At the revPBE level, the (100) surface of LaSn2 [Cmmm] (6.8 Å film) shows a D(E) averaged from about 0.2 eV below to about 0.2 eV above E_F of 0.899 states/eV per atom.
At the DFT (LDA) level, CoPt₂NiSi₂ (112̄0) [R3m] (5.8 Å film) shows a D(E) averaged from about 0.2 eV below to about 0.2 eV above E_F of 0.832 states/eV per atom.
At the PBE+D3(BJ) level, an atomically thin sheet of TaNI [P3m1] (2 layers) shows a D(E) averaged from about 0.2 eV below to about 0.2 eV above E_F of 0.610 states/eV per atom.
At the DFT-PBE level, TiVSi₄ (110) [F222] (6.1 Å film) shows a D(E) averaged from about 0.2 eV below to about 0.2 eV above E_F of 0.871 states/eV per atom.
According to DFT-PBEsol, MoAlB MAB phase (001) (6.2 Å film) has a D(E) averaged from about 0.2 eV below to about 0.2 eV above E_F of 0.682 states/eV per atom.
At the DFT (LDA) level, a (110) film of RuNiSi2 (about 8 Å thick, with Ir for the outermost Ru) shows a D(E) averaged from about 0.2 eV below to about 0.2 eV above E_F of 0.487 states/eV per atom.
According to DFT (LDA), titanium monosilicide (010) [Cmmm] (12.4 Å film) has a D(E) averaged from about 0.2 eV below to about 0.2 eV above E_F of 0.680 states/eV per atom.
According to DFT-PBE, the (010) surface of FeNiB2 [Amm2] (4.4 Å film) has a D(E) averaged from about 0.2 eV below to about 0.2 eV above E_F of 0.753 states/eV per atom, a spin polarization near the Fermi level of -23.26 % and a maximum atom-resolved spin moment of 2.152 Bohr magnetons.
At the r2SCAN+D3(BJ)+SOC level, the (100) surface of ε-Ag3Sn [Pmmn] (9.8 Å film) shows a D(E) averaged from about 0.2 eV below to about 0.2 eV above E_F of 0.274 states/eV per atom.
At the DFT-PBE level, TiNbO₄ (001) [P2₁/c] (10.2 Å film) shows a D(E) averaged from about 0.2 eV below to about 0.2 eV above E_F of 0.404 states/eV per atom, a spin polarization near the Fermi level of 44.30 % and a maximum atom-resolved spin moment of 0.435 Bohr magnetons.
At the r2SCAN+SOC level, the (110) surface of HfZrC2 [P4/mmm] (4.7 Å film) (remark: doubtful) shows a D(E) averaged from about 0.2 eV below to about 0.2 eV above E_F of 0.065 states/eV per atom.
At the DFT (LDA) level, NbS2 [P42/mnm] shows a D(E) averaged from about 0.2 eV below to about 0.2 eV above E_F of 0.505 states/eV per atom.